Calculated properties

## Pd2OF2 (I41/amd)
r2SCAN results
rigidity modulus: 10.8 GPa
elastic modulus (E): 30.3 GPa
Poisson's ratio ν: 0.40
crystallographic density Dx: 4.72 g cm⁻³
B: 52.7 GPa
A^U: 8.4

## SrPdGa2Ge (Cmcm)
r2SCAN results
rigidity modulus: 37.5 GPa
elastic modulus (E): 96.5 GPa
Poisson's ratio ν: 0.29
crystallographic density Dx: 6.69 g cm⁻³
B: 75.3 GPa
A^U: 0.41